KNdP<sub>4</sub>O<sub>12</sub> in P2<sub>1</sub> by r²SCAN → hole effective mass along [010] 3.2 m_e, effective mass of holes in a direction inclined at 6° to [10−1] 6.7 m_e, effective mass of holes in a direction inclined at 11° to [101] 26 m_e
Fr<sub>3</sub>NaCd<sub>2</sub>F<sub>9</sub> in P-3m1 by r²SCAN → total magnetic moment per atom 0.07 μ_B/atom
Ca2MgH6 in P-3m1 by r²SCAN → energy separation between the two highest valence bands 1.01 eV
Dy3CoAlS7 in P63 by r²SCAN → unsigned quadrupole coupling constant (QCC) of Al 0.761 MHz, Al NQR frequency ν<sub>NQR</sub> (highest line) 0.228 MHz
Cu6TiGeS8 in No. 216 by r²SCAN → occupation n_4p per Ge atom 2.1, occupation n_3p per S atom 4.8, sulfur 3p band centre (filled states only, Fermi level at zero) -3.80 eV
SrCaCoF6 in P-31c by r²SCAN+U → Co–F nearest-neighbor distance 2.05 Å, Ca–F nearest-neighbor distance 2.25 Å, Sr–F nearest-neighbor distance 2.44 Å
Fe5Co in C2/m by r²SCAN → J<sub>s</sub> 2.53 T, spin polarization at the Fermi level -51 %
Tb<sub>2</sub>TeS<sub>2</sub> in Immm by HSE (remark: 4f levels left out) → calculated band gap 2.49 eV
Fe<sub>3</sub>Ge in I4/mmm by r²SCAN → electric field gradient (EFG) V<sub>zz</sub> at germanium nuclei 0.57 ×10²¹ V/m², electric field gradient asymmetry η at the germanium nucleus 0.00, unsigned quadrupole coupling constant (QCC) of Ge 2.72 MHz, Ge NQR frequency ν<sub>NQR</sub> (highest line) 0.454 MHz
SnS2 in Fd-3m by r²SCAN → electron DOS effective mass 0.96 m_e, conduction band effective density of states N<sub>c</sub> at 300 K 2.3e+19 cm⁻³, energy of the next conduction band above the lowest one 0.00 eV, hole eff. mass 1.0 m_e, hole density-of-states effective mass 8.9 m_e, effective DOS N<sub>v</sub> (T = 300 K) 6.6e+20 cm⁻³
NaCaHgF<sub>6</sub> in P4<sub>2</sub>nm by r²SCAN → atomic volume 15.3 Å^3/atom
Pd<sub>5</sub>Pt<sub>4</sub>In<sub>4</sub> in I4/m by r²SCAN → E<sub>form</sub> -0.48 eV per atom